crystal	space group	system	method	energy of formation [eV]
Zn7S4Se3	R3	neutral Se-on-S antisite (site 1 of 2), 28-atom cell, from the pure elements	PBEsol	0.3
spinel Co2GeO4	-	neutral point defect Co_Ge, relative to the pure elements, supercell of 28 atoms	PBEsol	2.1
LiSr2AgO4	P4/mmm	neutral Ag vacancy, 32-atom cell, from the pure elements	PBEsol	4.0
Sc4In2AlN7	C2/m, No. 12	neutral point defect Sc_In, relative to the pure elements, supercell of 42 atoms	SG4	-4.5